{"compound": "HCO adsorbed on Ir(211) precovered with 1.6 (MeCp) per nm²", "system": "1.82 nm² cell", "method": "r2SCAN+rVV10//rev-vdW-DF2", "remark": "the same calculation in rev-vdW-DF2 missed its lab check on clean surfaces; the clean surface's cell may differ in width", "shift in adsorption energy vs. the clean surface (positive if weaker) [eV]": 0.00}
{"compound": "MoO2Cl2 adsorbed on Si-terminated tetragonal MoSi2(112) precovered with 4.0 N(CH3)2 per nm²", "system": "1.24 nm² cell", "method": "r2SCAN+rVV10//rev-vdW-DF2", "remark": "the same calculation in rev-vdW-DF2 missed its lab check on clean surfaces; the surface itself rearranges; it may split as it lands; an adsorbed state may be short-lived", "shift in adsorption energy vs. the clean surface (positive if weaker) [eV]": -0.01}
{"compound": "SiH₃N(CH₃)₂ adsorbate on the Ni/Si-terminated NiSi(111) surface carrying 1.9 C2H5C5H4 per nm²", "system": "A = 1.54 nm²", "method": "optB88-vdW//rev-vdW-DF2", "remark": "the same calculation in rev-vdW-DF2 missed its lab check on clean surfaces; an adsorbed state may be short-lived; it may split as it lands; the clean surface's cell may differ in width", "shift in adsorption energy vs. the clean surface (positive if weaker) [eV]": 0.38}
{"compound": "NH-precovered Ru(0001) (7.9 NH per nm²) with adsorbed Ru(CO)₄", "system": "A = 1.02 nm²", "method": "RPBE//rev-vdW-DF2", "remark": "the same calculation in rev-vdW-DF2 missed its lab check on clean surfaces; a ligand is bound by another atom than usual; the layer rearranges into a higher form than its reference, and a lower one may exist; an adsorbed state may be short-lived; it may split as it lands", "shift in adsorption energy vs. the clean surface (positive if weaker) [eV]": 1.31}
{"compound": "Ni(iPr-amd)2 adsorbed on Al/Ni-terminated NiAl(110) precovered with 2.4 CH3 per nm²", "system": "1.64 nm² cell, iPr-amd: N,N'-diisopropylacetamidinate", "method": "RPBE//rev-vdW-DF2", "remark": "the same calculation in rev-vdW-DF2 missed its lab check on clean surfaces; it binds differently on the clean surface", "shift in adsorption energy vs. the clean surface (positive if weaker) [eV]": 0.14}
{"compound": "Al(CH₃)₂Cl/Al₃Ti(110) (Al-terminated, Al precoverage 17.1 nm⁻²)", "system": "A = 1.4 nm²", "method": "rev-vdW-DF2", "remark": "this method missed its lab check on clean surfaces; an adsorbate has partly split; an adsorbed state may be short-lived", "shift in adsorption energy vs. the clean surface (positive if weaker) [eV]": 0.12}
{"compound": "MoCp2Cl2 adsorbed on Mo(110) precovered with 9.1 NH per nm²", "system": "A = 1.75 nm²", "method": "RPBE//rev-vdW-DF2", "remark": "the same calculation in rev-vdW-DF2 missed its lab check on clean surfaces; the layer rearranges into a higher form than its reference, and a lower one may exist; an adsorbed state may be short-lived; it may split as it lands; the layer has a lower arrangement that the search missed; it binds differently on the clean surface", "shift in adsorption energy vs. the clean surface (positive if weaker) [eV]": 1.27}
{"compound": "AlH3(N(CH3)3) adsorbed on Rh(111) precovered with 2.5 Me-amd per nm²", "system": "1.57 nm² cell, Me-amd: N,N'-dimethylacetamidinate", "method": "RPBE//rev-vdW-DF2", "remark": "the same calculation in rev-vdW-DF2 missed its lab check on clean surfaces; it may split as it lands; the clean surface's cell may differ in width", "shift in adsorption energy vs. the clean surface (positive if weaker) [eV]": 1.84}
{"compound": "AlH₃(N(CH₃)₃) on CoAl(110) (Al/Co termination) pre-covered by 6.6 CO per nm²", "system": "A = 0.91 nm²", "method": "rev-vdW-DF2", "remark": "this method missed its lab check on clean surfaces; it may split as it lands", "shift in adsorption energy vs. the clean surface (positive if weaker) [eV]": 0.47}
{"compound": "Co(iPr-amd)2 adsorbed on Co/Si-terminated CoSi(100) precovered with 3.8 I per nm²", "system": "1.56 nm² cell, iPr-amd: N,N'-diisopropylacetamidinate", "method": "rev-vdW-DF2", "remark": "this method missed its lab check on clean surfaces; close to its periodic image, so may depend on the cell's size; the search may have missed a lower arrangement of the layer; the clean surface was searched harder than the layer; it binds differently on the clean surface", "shift in adsorption energy vs. the clean surface (positive if weaker) [eV]": 2.32}
{"compound": "NiCp(NO) adsorbed on Si-terminated NiSi2(111) precovered with 15.6 Ni per nm²", "system": "1.15 nm² cell", "method": "RPBE//rev-vdW-DF2", "remark": "the same calculation in rev-vdW-DF2 missed its lab check on clean surfaces; it binds differently on the clean surface", "shift in adsorption energy vs. the clean surface (positive if weaker) [eV]": -0.66}
{"compound": "Sc(N(CH3)2)3 adsorbed on Al/Sc-terminated Al3Sc(111) precovered with 5.4 C2H5 per nm²", "system": "2.03 nm² cell", "method": "rev-vdW-DF2", "remark": "this method missed its lab check on clean surfaces; it binds differently on the clean surface", "shift in adsorption energy vs. the clean surface (positive if weaker) [eV]": 1.80}
{"compound": "SiH2Cl2 adsorbed on Si-terminated TaSi2(10-12) precovered with 7.9 Br per nm²", "system": "1.53 nm² cell", "method": "rev-vdW-DF2", "remark": "this method missed its lab check on clean surfaces; the surface itself rearranges; an adsorbed state may be short-lived; it may split as it lands; the layer has a lower arrangement that the search missed; may include a further rebuilding of the surface; it binds differently on the clean surface", "shift in adsorption energy vs. the clean surface (positive if weaker) [eV]": 0.56}
{"compound": "SiH3Cl adsorbed on Si-terminated MnP-type RhSi(011) (axes b < a < c) precovered with 4.4 CH2CHCH2 per nm²", "system": "A = 1.58 nm²", "method": "RPBE//rev-vdW-DF2", "remark": "the same calculation in rev-vdW-DF2 missed its lab check on clean surfaces; an adsorbed state may be short-lived; it binds differently on the clean surface", "shift in adsorption energy vs. the clean surface (positive if weaker) [eV]": 0.04}
{"compound": "SiHCl3 adsorbed on Si-terminated NbSi2(10-12) precovered with 6.5 Br per nm²", "system": "1.53 nm² cell", "method": "RPBE//rev-vdW-DF2", "remark": "the same calculation in rev-vdW-DF2 missed its lab check on clean surfaces; the surface itself rearranges; an adsorbed state may be short-lived", "shift in adsorption energy vs. the clean surface (positive if weaker) [eV]": 0.01}
{"compound": "SiH3N(CH3)2 adsorbed on Ni-terminated δ-Ni2Si(100) (axes b < a < c) precovered with 22.9 Ni per nm²", "system": "A = 1.05 nm²", "method": "RPBE//rev-vdW-DF2", "remark": "the same calculation in rev-vdW-DF2 missed its lab check on clean surfaces; a pose with a barely broken bond is lower; an adsorbed state may be short-lived; it may split as it lands; the clean surface was searched harder than the layer", "shift in adsorption energy vs. the clean surface (positive if weaker) [eV]": 0.28}